First-principles data

Within RPBE//rev-vdW-DF2, the reaction MoNBr3* → MoBr3* + N* on Mo/N-terminated β-Mo2N(001) (remark: the barrier may be far too high, as the path may not begin at the reactant's lowest pose; a reactant or product has no intact minimum) is found to have a forward activation barrier from the adsorbed reactant of 1.81 eV.

Within RPBE//rev-vdW-DF2, the reaction dmap* → CH3N(CH3)CHCH(CH3)O* + H* on Ni/Si-terminated NiSi(111) (dmap: 1-dimethylamino-2-propoxide) is found to have a forward activation barrier from the adsorbed reactant of 1.55 eV.

AlO* dissociation to Al* and O* on the Mo(111) surface was studied in rev-vdW-DF2 (remark: this method missed its lab check; the barrier may be too low, as DFT didn't follow the whole path), where its forward activation barrier from the adsorbed reactant equals 0.73 eV.

Within RPBE//rev-vdW-DF2, CH2C(C)OH(ads) → CHC(C)OH(ads) + H(ads) on the Rh(211) surface is found to have a forward activation barrier from the adsorbed reactant of 0.30 eV.